First-principles data

We ran r²SCAN+D3(BJ) on CsGeO$_{6}$Cl (P312) (uniaxially strained by +1.6% along [11$\bar{2}$0], zero transverse strain) (remark: doubtful) and found that its hole mass (harmonic mean over directions) is 6.072 m_e.
When Ca$_{5}$MnSe$_{6}$ (calcium manganese selenide) (C2/m) is calculated with PBEsol, the largest spin moment on one atom is 4.230 μB.
When WTiMo2Te8 (Imm2) is calculated with rev-vdW-DF2, the density of states within about 0.4 eV of the Fermi level is 0.459 states/eV per atom.
When Ti$_{3}$GeO (Pm$\bar{3}$m) is calculated with PBEsol, the density is 5.801 g/cm³, the mean distance to the nearest neighbour is 2.193 Å, the lattice constant a is 4.051 Å and the mean distance from the Ge site to its 12 nearest neighbours is 2.864 Å.
We ran HSE06 on the Pt-Rh-Ni-Al compound PtRhNiAl$_{3}$ (P4mm) (uniaxial strain ∥ [110]: +2.4%) and found that its calculated band gap is 0.00 eV.
We ran PBEsol on HgMg2Te3 (Imm2) (remark: doubtful) and found that its mean electronic relative permittivity is 7.612 and its long-wavelength refractive index (mean over directions) is 2.759.
When PbRb$_{2}$Br$_{2}$I$_{2}$ (I4/mmm) is calculated with vdW-DF3-opt2, the lowest optical phonon at the zone centre (negative if imaginary) is 11.01 cm⁻¹.
When Ni$_{3}$Pt$_{3}$GeSi$_{5}$ (P4mm) is calculated with PET-OMat-S (machine-learned potential), the bulk modulus is 159 GPa.
When FeTi$_{2}$Si$_{2}$ (iron titanium silicide) (C2/m) ((001)-plane biaxial strain: -3%) is calculated with r²SCAN, the reflectance at 589 nm is 53.86 %, the refractive index at 589 nm is 3.352, the refractive index at 193 nm is 2.026 and the extinction coefficient at 193 nm is 2.073.
When K$_{2}$VBr$_{6}$ (potassium vanadium bromide) (Fm$\bar{3}$m) (spins antiparallel between neighbouring (001) planes) is calculated with PBEsol, the volume is 29.2 Å³ per atom.
We ran PBEsol on the Be-Sn-Pb-Bi compound Be$_{2}$SnPbBi$_{4}$ (I$\bar{4}$) and found that its formation energy is 0.25 eV per atom.
We ran r²SCAN on the Co-Ni-Ga compound Co$_{2}$NiGa (P4/mmm) and found that its formation energy is -0.12 eV per atom.